Computed values

With DFT (PBEsol), we obtain for RhCo11 (space group Pmm2) (at 15 GPa) a density of states within about 0.4 eV of the Fermi level of 1.107 states/eV per atom, a spin polarisation near the Fermi level of -18.23 % and a largest spin moment on one atom of 1.593 μB.

With DFT (PBEsol), we obtain for ordered AlP0.25As0.75 (space group Pmm2) ((001) biaxial strain, ε_∥ = +3%, ε_⊥ = 0) a hole mass (harmonic mean over directions) of 0.240 m_e, an energy relative to the unstrained cell of 19.75 meV/atom and a mean in-plane stress, positive in tension of 4.507 GPa.

With DFT (r2SCAN), we obtain for CdZnHf2O6 (space group R3) (remark: doubtful) a hole mass (harmonic mean over directions) of 1.510 m_e.

With PET-OMat-S (machine-learned potential), we obtain for FeCo4Ni3 (space group P-4m2) an elastic constant C44 of 140.7 GPa, a Poisson's ratio (Hill average) of 0.283, a longitudinal speed of sound in a polycrystal of 5.861 km/s, a transverse speed of sound in a polycrystal of 3.224 km/s and an elastic Debye temperature of 482.1 K.

With DFT (PBE), we obtain for SnC (space group R3m) (-0.75% biaxial strain in the (0001) plane) a volume of 16.2 Å³/atom.

With TPSS, we obtain for In5Al2N5Sb2 (space group R3m) a density of states within about 0.4 eV of the Fermi level of 0.185 states/eV per atom.

Calculations on arsenolamprite (arsenic) (at 2 GPa) with PBE+D3(BJ) yield a density of states within about 0.4 eV of the Fermi level of 0.145 states/eV per atom and a highest zone-centre vibration of the computed cell of 250.9 cm⁻¹.

With SCAN, we obtain for BaCuB2O5 (space group C2) (under biaxial strain of +4.5% in the (001) plane) a net moment of 0.11 μB/atom.

With MACE-MPA-0 (machine-learned potential), we obtain for Sc2PdIn (space group F-43m) an energy of formation of -0.48 eV/atom.

With PBE0, we obtain for cesium hexafluorotitanate (Cs2TiF6) (space group P-3m1) a calculated smallest direct gap of 7.951 eV.

Calculations on Na2Zn2O3 (space group P2_1/c) (under biaxial strain of -3.6% in the (100) plane) with HSE06@PBE yield a calculated band gap of 2.92 eV.

With DFT (PBEsol), we obtain for InGaAl2N4 (space group P3m1) (under uniaxial strain of -0.5% in the [1-100] direction) a lattice constant a of 3.212 Å, a lattice constant c of 10.58 Å, a density of 5.157 g/cm³, a mean distance to the nearest neighbour of 1.927 Å, a shortest distance from N to its first shell of neighbours of 1.869 Å and a longest distance from N to its first shell of neighbours of 2.180 Å.

With DFT (PBEsol), we obtain for La3Mg (space group Pm-3m) (remark: without LO-TO splitting) a top optical phonon of 175 cm-1.

With optB88-vdW, we obtain for a sheet of HfSn2S5Se (-0.75% biaxial strain in its plane) (remark: doubtful) an electron affinity of 5.98 eV.

Calculations on BeCdSeTe (space group P3m1) with PET-MAD-S 1.6 (machine-learned potential) yield a shear modulus (Hill average) of 24.52 GPa, a Young's modulus (Hill average) of 63.42 GPa, an elastic constant C11 of 81.23 GPa, an elastic constant C12 of 34.56 GPa, an elastic constant C13 of 28.54 GPa and an elastic constant C33 of 119.0 GPa.

Calculations on Cd3Hg3Be5ZnS12 (space group P31m) (under biaxial strain of -3% in the (0001) plane) with HSE06@PBE yield a calculated band gap of 1.51 eV.